r²SCAN, at 0 K, by one route predicts that V₂Ti₄Bi₃K₃O₁₈ (space group P2, No. 3) has a spontaneous polarisation of 125.3 μC/cm².
r²SCAN+U, at 0 K, by one route gives Y5V2O12 (space group P-1) a spontaneous polarisation of 0 μC/cm².
r²SCAN, at 0 K, by one route predicts that LiAl₂TaN₄ (lithium aluminum tantalum nitride) (space group Pmn2₁, No. 31) has a spontaneous polarisation of 123.0 μC/cm².